Simulation summary

formula & space group & system & method & remark & result \\
\hline
hexagonal TaAgS2 & P63mc & - & r²SCAN & - & calculated band gap Eg 0.00 eV \\
monoclinic VNbCN & Pm & - & MACE-MPA-0 (machine-learned potential) & - & volume 10.3 Å³/atom \\
SbAsS2I2 & Pmc21 & 2 + 2 superlattice & rev-vdW-DF2 & doubtful & mh* (harmonic average over directions) 1.624 m₀ \\
WSTe & - & two-dimensional (2D) nanosheet, parallel bilayer, S-on-Te stacking & PBE+D3(BJ) & - & a-axis length 3.320 Å; average distance from each atom to its closest neighbor 2.523 Å; z_max − z_min of the atomic positions 10.49 Å; distance between the centres of the two layers 7.087 Å \\
trigonal YAlN2 & P3m1 & - & PBEsol & - & mh* (harmonic average over directions) 1.923 m₀; GH 42.27 GPa; Young's modulus (Voigt–Reuss–Hill average) 115.0 GPa; C11 199.4 GPa; C12 93.37 GPa; C13 113.6 GPa \\
GaSe & - & two-dimensional (2D) nanosheet, bilayer, one layer rotated by 180°, Se directly above Se & PBE+D3(BJ) & - & VBM depth below vacuum 5.57 eV \\
hexagonal HCdOBr & P63mc & - & PBE & doubtful: it includes the strain energy of another functional's geometry & enthalpy of formation -1.01 eV per atom \\
hexagonal Ta2MoWN4 & P-6m2 & (1,1) superlattice & r²SCAN & - & density ρ 13.78 g/cm^3; average distance from each atom to its closest neighbor 2.197 Å; a-axis length 2.906 Å; c 11.50 Å; average distance between Mo and its 6 nearest neighbours 2.216 Å; average distance between W and its 6 nearest neighbours 2.193 Å \\
ZrS2 & - & two-dimensional (2D) nanosheet, untwisted bilayer, S over a subsurface S site of the other layer & r²SCAN & - & conduction band minimum below the vacuum level 5.37 eV \\
NbSeTe & - & two-dimensional (2D) nanosheet, double layer, 180° relative rotation, Se facing a hollow of the other layer & LDA & - & D(E) averaged from about 0.2 eV below to about 0.2 eV above EF 0.966 states/eV per atom; interlayer binding energy Eb of the two sheets 0.363 J/m2 \\
rhombohedral MgSeO & R3m & - & MACE-MPA-0 (machine-learned potential) & - & GH 20.07 GPa; Young's modulus (Voigt–Reuss–Hill average) 56.05 GPa; C11 137.6 GPa; C12 107.6 GPa; C13 44.63 GPa; C33 149.9 GPa \\
WSSe & - & two-dimensional (2D) nanosheet, bilayer, one layer rotated by 180°, S directly above Se & HSE06 & doubtful & conduction band minimum below the vacuum level 3.12 eV \\